{"compound": "amorphous Si3N4 with 4.3 NH2 and 4.3 NH per nm²", "system": "reaction N-H* + MoF6 → N-MoF5* + HF at a full inhibitor layer of acetic acid (bound by AcOH + NH2* → C2H3O2* + NH3; 4.3 per nm²), 1.16 nm² cell", "method": "optB88-vdW//r²SCAN+rVV10", "remark": "not checked against measurements; its edge-sharing tetrahedra may be unusually reactive; one patch of a glass that a learned potential made; the slab has a lower form", "ETS − E(separated reactants) [eV]": 0.55, "activation barrier from the adsorbed state [eV]": 1.25, "ΔETS = ETS(with inhibitor) − ETS(without inhibitor), best site on each surface [eV]": 1.07, "reaction energy from the separated reactants to the adsorbed products [eV]": -0.78, "reaction energy from the separated reactants to the separated products [eV]": -0.30}
{"compound": "gas-phase dissociative ionization e⁻ + MeCN → CMe + N⁺ + 2 e⁻", "system": "parent molecule: acetonitrile", "method": "r²SCAN-D4//ωB97X-D3(BJ)", "Eth (thermochemical, 0 K) [eV]": 23.82}
{"compound": "a-InGaZnO4", "system": "O atom (bonded to 2 Ga and 1 Zn; 3.30 Å from the defect) at interstitial H (charge +1; as a hydroxyl; nearest metals Zn at 2.2 Å, Zn at 2.4 Å, In at 2.5 Å, Ga at 2.7 Å and Ga at 2.8 Å)", "method": "r2SCAN", "remark": "such values missed their lab check; a learned potential made the glass", "¹⁷O quadrupole coupling constant (C_Q) [MHz]": 6.27, "asymmetry ηQ of the quadrupole coupling tensor": 0.29}
{"compound": "hydrogen-doped phosphorene, hydrogen on the phosphorus site, free-standing monolayer", "method": "HSE06", "remark": "such values missed their lab check", "(0/-1) thermodynamic transition level above the valence band edge [eV]": 1.87, "(0/-1) thermodynamic transition level below the conduction band edge [eV]": -0.28, "ε(0/-1) vs. vacuum [eV]": -3.59}
{"compound": "Hf0.5Zr0.5O2:Ga (12.5 cat%) in the monoclinic P21/c phase with compensating V_O on 3.12% of sites", "system": "Hf14Zr14Ga4O62 SQS supercell, one configuration, matched to the polar phase's (111) plane at 0% biaxial strain, own lowest-energy orientation", "method": "r²SCAN+rVV10", "remark": "the monoclinic phase is strongly distorted", "effective coordination number of Ga": 5.0, "mean bond length at Ga sites [Å]": 1.959, "effective coordination number of Hf": 6.2, "mean bond length at Hf sites [Å]": 2.114, "effective coordination number of Zr": 6.0, "mean bond length at Zr sites [Å]": 2.119}
{"compound": "Zn/V co-substituted wurtzite AlN with cation-site fractions of 16.7% Zn and 8.33% V", "system": "zero stress, one Al36Zn8V4N48 special quasirandom structure (SQS)", "method": "HSE06", "longitudinal bulk acoustic wave velocity along the c axis, open circuit [km s⁻¹]": 9.62}
{"compound": "a-In–Ga–Zn–O with cation ratio In:Ga:Zn = 3:1:2", "system": "Ga atom (bonded to 5 O; 3.32 Å from the defect) at interstitial H (charge -1; as H on metal; nearest metals Zn at 1.8 Å, In at 1.9 Å, Zn at 2.5 Å, In at 2.7 Å and Ga at 3.3 Å)", "method": "HSE06 on r²SCAN geometries", "remark": "such values missed their lab check; a learned potential made the glass; usually not the lowest form at this charge; includes a lasting rearrangement of the glass", "C_Q (e²qQ/h) of ⁷¹Ga [MHz]": -26.6}
{"compound": "Cu", "space_group": "Fm-3m, No. 225", "system": "step running along the [010] direction on the (100) facet, no reconstruction, monolayer-high", "method": "PBEsol", "remark": "the same calculation in r2SCAN+rVV10 missed its lab check", "step energy ratio β/β_[011] (per unit length)": 1.36, "line energy of an isolated step (extrapolated from terraces 5.4 to 12.5 Å wide) [meV/Å]": 85.9}
{"compound": "initially bare W(110), after adsorbing 3.5 F per nm²", "system": "reaction 1/2 F2(g) → F(surface), 0.85 nm² cell", "method": "r²SCAN+rVV10", "remark": "this method missed its lab check", "average ΔE of reaction over the coverage range from zero to the present coverage [eV]": -4.19, "mean ΔE_rxn from 1.2 nm⁻² up to this coverage [eV]": -4.23}
{"compound": "monoclinic HfO2", "system": "H substitutional on O (H_O), threefold-coordinated O site, +1 charge state, free-carrier scattering neglected, defect concentration 1×10²⁰ cm⁻³", "method": "r²SCAN + T-matrix and Boltzmann transport", "remark": "this method missed its lab check on dopants that give free carriers; the host's anharmonic force constants fit less well than usual", "average mass-only phonon-defect scattering rate at 1.5 THz [ns⁻¹]": 0.0082, "average mass-only phonon-defect scattering rate at 2 THz [ns⁻¹]": 0.023, "average mass-only phonon-defect scattering rate at 3 THz [ns⁻¹]": 0.10, "average mass-only phonon-defect scattering rate at 4 THz [ns⁻¹]": 0.52, "average mass-only phonon-defect scattering rate at 6 THz [ns⁻¹]": 6.9, "average mass-only phonon-defect scattering rate at 8 THz [ns⁻¹]": 27}
{"compound": "peroxide O-O bond arising from self-trapping of holes (net charge +2) in amorphous In-Ga-Zn-O with [In]:[Ga]:[Zn] = 4:1:1", "system": "within a few Å of a VBM O site, initial bond lengths: O–Zn 1.92 and 1.92 Å, O–In 2.04 Å", "method": "HSE06 (relaxed in HSE06)", "remark": "a learned potential made the glass; not checked against measurements, and a related check on crystals missed; one site in one model; includes a lasting rearrangement of the glass", "effective correlation energy U [eV]": -0.61}
{"compound": "the gas-phase reaction [ZrF4]2 → 2 ZrF4", "method": "ωB97M-V//PBE0-D3(BJ)", "remark": "not checked against measurements", "heat of dissociation at 298 K [kJ mol⁻¹]": 97.2, "ΔG_rxn at 298 K and 1 bar [kJ mol⁻¹]": 53, "ΔG_rxn at 500 K and 1 bar [kJ mol⁻¹]": 20, "ΔG_rxn at 700 K and 1 bar [kJ mol⁻¹]": -13}
{"compound": "wet-etch step in which water, with the help of HF(aq), cleaves the B-O bond of B(OH)2-OSi(OH)3 (model cluster for borosilicate glass)", "system": "associative pathway, 3 additional explicit waters, etchant concentration 1 mol/L", "method": "ωB97M-V/C-PCM//B3LYP-D4", "remark": "this method missed its lab check", "largest free energy barrier at 25 °C measured from the reactants or any preceding minimum [kJ mol⁻¹]": 65.2, "common logarithm of the transition-state theory (TST) rate per bond per second in 1 molar etchant at 25 °C": 1.4}
{"compound": "NiSi", "space_group": "Pnma, No. 62", "system": "V_Ni–F complex, F at a site neighboring 2 Si", "method": "r2SCAN", "remark": "not checked against measurements", "binding energy Eb between the vacancy and the F interstitial (zero-point vibrations omitted, positive if binding is favourable) [eV]": 1.85, "vacancy trapping energy of interstitial fluorine with zero-point correction (positive when trapping is favorable) [eV]": 1.87}
{"compound": "anatase (TiO2)", "system": "Cu substitutional on Ti (Cu_Ti), charge +2, spin 5/2, about Cs symmetry, nucleus: O with 3 Ti at 1.91 to 2.03 Å, 3.88 Å from the atom with the most spin, mean of 2 alike", "method": "HSE06", "remark": "a lower, rearranged state exists", "isotropic ¹⁷O hyperfine constant A_iso [MHz]": -2.33, "A_dip(¹⁷O) (A∥ = A_iso + 2A_dip) [MHz]": -1.62, "¹⁷O CQ [MHz]": 1.48, "asymmetry of the EFG tensor": 0.54, "Voronoi atomic spin population ρ [electrons]": 0.050, "local s-channel spin population (PAW-sphere projection) [electrons]": 0.002}
{"compound": "CsCl-structured IrAl(110) dosed with 7.9 N atoms per nm² at random positions and annealed", "system": "mean of 2 realizations, slab cross-section 101 Å²", "method": "PBEsol + SOC + Boltzmann transport", "remark": "the same calculation in r2SCAN missed its lab check on pure metals; a wider cell would probably scatter more", "diffuse scattering fraction 1 - p (0 for specular scattering)": 0.480, "resistivity size-effect coefficient per surface, Δρ × t, thick-film limit, average over current directions [μΩ cm nm]": 20.82, "resistivity increase due to surface scattering times film thickness, per surface, for thick films carrying current along [001] [μΩ cm nm]": 19.10, "resistivity increase due to surface scattering times film thickness, per surface, for thick films carrying current along [1-10] [μΩ cm nm]": 22.45}